Relaxed structures from a DFT study of gaseous WCl5(NEt2); name: pentachloro(diethylamido)tungsten

They can include metastable forms and fragments. An ion may have rearranged or come apart. Learned potentials proposed many of the starting structures.

The neutral form of WCl5(NEt2) (4 C, 5 Cl, 10 H, 1 N and 1 W atoms, singlet), relaxed in ωB97X-D3(BJ):
21
pbc="F F F"
W -0.13 2.115 0.2
Cl 1.897 2.174 1.283
Cl -1.188 1.908 2.234
Cl -0.271 4.424 0.419
Cl 0.921 2.421 -1.825
Cl -2.16 2.131 -0.878
C 1.829 -1.303 0.75
C 0.481 -0.676 1.091
N -0.014 0.213 0.021
C -0.408 -0.513 -1.202
C -1.666 -1.352 -1.001
H 1.763 -2.015 -0.085
H 2.202 -1.851 1.628
H 2.564 -0.525 0.495
H 0.559 -0.093 2.013
H -0.286 -1.447 1.264
H 0.445 -1.138 -1.508
H -0.567 0.219 -2
H -1.505 -2.195 -0.313
H -2.487 -0.731 -0.614
H -1.978 -1.767 -1.971

The cation of WCl5(NEt2) (4 C, 5 Cl, 10 H, 1 N and 1 W atoms, charge +1, doublet), relaxed in ωB97X-D3(BJ):
21
pbc="F F F"
W 0.325 2.22 0.463
Cl -1.162 2.658 -1.169
Cl 1.931 1.933 -1.091
Cl 0.639 4.358 0.904
Cl -1.382 1.806 1.873
Cl 1.776 1.56 2.052
C 1.66 -1.61 0.736
C 0.274 -0.99 0.976
N 0.01 0.07 0.015
C -0.479 -0.411 -1.268
C -1.993 -0.672 -1.212
H 1.727 -2.083 -0.253
H 1.827 -2.385 1.498
H 2.458 -0.861 0.824
H 0.204 -0.583 1.991
H -0.503 -1.762 0.857
H 0.049 -1.348 -1.508
H -0.244 0.327 -2.044
H -2.243 -1.459 -0.487
H -2.55 0.238 -0.951
H -2.323 -1.006 -2.207

The anion of WCl5(NEt2) (4 C, 5 Cl, 10 H, 1 N and 1 W atoms, charge -1, doublet), relaxed in ωB97X-D3(BJ):
21
pbc="F F F"
W -0.127 2.111 0.2
Cl 1.945 2.19 1.312
Cl -1.242 1.91 2.26
Cl -0.263 4.504 0.426
Cl 0.978 2.429 -1.851
Cl -2.209 2.152 -0.899
C 1.843 -1.307 0.754
C 0.484 -0.686 1.079
N -0.012 0.189 0.016
C -0.412 -0.528 -1.195
C -1.682 -1.357 -1.005
H 1.79 -2.011 -0.092
H 2.22 -1.862 1.628
H 2.565 -0.515 0.508
H 0.564 -0.094 1.997
H -0.263 -1.475 1.279
H 0.422 -1.17 -1.529
H -0.573 0.211 -1.988
H -1.536 -2.194 -0.305
H -2.492 -0.717 -0.625
H -2 -1.781 -1.972

The neutral form of WCl4(NEt2) (4 C, 4 Cl, 10 H, 1 N and 1 W atoms, doublet), relaxed in ωB97X-D3(BJ):
20
pbc="F F F"
W 1.197 0.011 -1.789
Cl 1.005 -1.877 -3.047
Cl -0.4 0.947 -3.199
Cl 2.424 1.908 -2.079
Cl 3.113 -0.922 -0.855
C -2.282 0.361 -0.054
C -1.156 -0.646 -0.242
N 0.169 0.001 -0.251
C 0.661 0.641 0.982
C 0.922 -0.374 2.087
H -2.243 0.84 0.936
H -3.251 -0.152 -0.14
H -2.232 1.139 -0.83
H -1.154 -1.416 0.546
H -1.276 -1.172 -1.2
H 1.589 1.175 0.733
H -0.073 1.404 1.287
H 1.625 -1.145 1.739
H -0.005 -0.861 2.424
H 1.368 0.135 2.954

The cation of WCl4(NEt2) (4 C, 4 Cl, 10 H, 1 N and 1 W atoms, charge +1, singlet), relaxed in ωB97X-D3(BJ):
20
pbc="F F F"
W 1.221 -0.015 -1.859
Cl 3.422 -0.09 -1.549
Cl 1.227 -2.279 -2.044
Cl 0.068 0.042 -3.76
Cl 1.411 2.246 -1.969
C -2.185 0.473 0.155
C -1.165 -0.542 -0.336
N 0.216 0 -0.334
C 0.773 0.551 0.927
C 0.731 -0.457 2.065
H -2.039 0.731 1.214
H -3.19 0.036 0.055
H -2.152 1.394 -0.447
H -1.136 -1.456 0.281
H -1.399 -0.863 -1.361
H 1.806 0.87 0.727
H 0.197 1.467 1.141
H 1.269 -1.379 1.799
H -0.298 -0.713 2.356
H 1.224 -0.015 2.942

The anion of WCl4(NEt2) (4 C, 4 Cl, 10 H, 1 N and 1 W atoms, charge -1, triplet), relaxed in ωB97X-D3(BJ):
20
pbc="F F F"
W -0.952 -0.474 1.837
Cl -2.434 -2.261 1.604
Cl -2.83 1.004 1.492
Cl 0.734 -2.047 2.553
Cl -0.247 0.924 3.568
C -1.478 0.653 -1.761
C -0.487 1.077 -0.681
N -0.095 -0.046 0.183
C 1.035 -0.803 -0.376
C 2.381 -0.204 0.019
H -1.068 -0.153 -2.391
H -1.729 1.506 -2.416
H -2.403 0.292 -1.288
H 0.428 1.495 -1.141
H -0.929 1.868 -0.064
H 0.928 -0.821 -1.476
H 0.977 -1.842 -0.029
H 3.21 -0.773 -0.437
H 2.493 -0.241 1.112
H 2.467 0.846 -0.307
